* TiSi2 (titanium disilicide) (No. 70), S_i migration, sulfur resides on the site of the silicon atom it pushes out, cell with a shortest and c longest, [100] direction, the slowest: RPBE + harmonic transition-state theory on rescaled r2SCAN geometries and vibrations (remark: not checked against measurements; the lowest interstitial has a host atom off its site, which may take a high barrier to reach; most of the impurity would be trapped at vacancies, so a measured diffusivity would be lower) base-10 logarithm of the diffusivity D (m²/s) at 800 °C -12.4, log10 of the diffusion pre-exponential factor D0 (m²/s) at 400 °C -7.4
* Ru (P63/mmc), ordered alloy with Se on 1 of 16 Ru sites, neutral Ru15Se cell of symmetry Pm, in tension along [0001], other stresses relaxed: r²SCAN (remark: run without spin, though a magnetic state lies lower at the highest stress; the cell distorts with no load, and only one orientation of that was followed) ε_trans (⊥ load, ⊥ [2-1-10]) at ε_axial = +1% -0.3 %, ε_trans (⊥ load, ⊥ [2-1-10]) at ε_axial = +2.5% -0.6 %, ε_trans (⊥ load, ⊥ [2-1-10]) at ε_axial = +5% -1.0 %, ε_trans (⊥ load, ⊥ [2-1-10]) at ε_axial = +7.5% -1.4 %, ε_trans (⊥ load, ⊥ [2-1-10]) at ε_axial = +8.8% -1.6 %, ε_trans (⊥ load, ⊥ [2-1-10]) at ε_axial = +10% -1.8 %
* amorphous In-Ga oxide (In:Ga = 1:2), In atom (with a share of the trapped electrons; neighbours O at 2.10, 2.10 and 2.19 Å; nearest metal Ga at 2.67 Å; 1.67 Å from the defect) at an O vacancy (charge 0; the missing O was bonded to 1 In and 2 Ga; nearest metals In at 1.7 Å, Ga at 1.8 Å, Ga at 2.8 Å, Ga at 3.1 Å and In at 3.3 Å): r²SCAN (remark: such values missed their lab check, which had only other elements; a learned potential made the glass; includes a lasting rearrangement of the glass) ¹¹⁵In nuclear quadrupole coupling constant (C_Q) -336 MHz, EFG asymmetry parameter η 0.86
* 4H-silicon carbide, Cl–H defect pair (Cl_C–H_i), hexagonal C site, spin moment 1 μB in charge state +1 and 0 μB in charge state 0, metastable in charge state +1: r²SCAN (remark: depends on the cell's size; this method missed its lab check) (+/0) level relative to the valence band maximum 2.12 eV, (+/0) level's depth below the conduction band minimum 0.49 eV